Computed values

compound; space group; system; functional; remark; ⁷⁵As isotropic hyperfine coupling constant a_iso [MHz]; ⁷⁵As anisotropic HFCC (A∥ − A_iso)/2 [MHz]
zincblende gallium(III) arsenide; F-43m, No. 216; gallium-site manganese (Mn(Ga)), charge -1, spin 5/2, about Td symmetry, nucleus: As with 4 Ga at 2.45 to 2.46 Å, 10.13 Å from the atom with the most spin, mean of 12 alike; r2SCAN on HSE06 geometries; "the isotropic part lacks core polarization; in a test radical the isotropic part was over 25% off the all-electron value"; 1.23; 0.10